DFT results

Compound	Space group	Theory	Remark	Maximum site-projected spin moment [Bohr magnetons]
rhombohedral MnNiTi2O6	R3, No. 146	vdW-DF2	not the ground state	4.232
orthorhombic LiCuFeO2	Pnma, No. 62	r²SCAN	-	3.610
tetragonal Sr2RuSnO6	P4/mmm, No. 123	PBE	doubtful	1.058
monoclinic MnV2O6	C2/c, No. 15	r²SCAN	-	4.440